DFT results

At the r2SCAN level, Zn$_{3}$La$_{3}$Si in #44 shows an electric field gradient V$_{zz}$ at Si of -1.74 ×10²¹ V/m² and an EFG asymmetry (Si) of 0.18.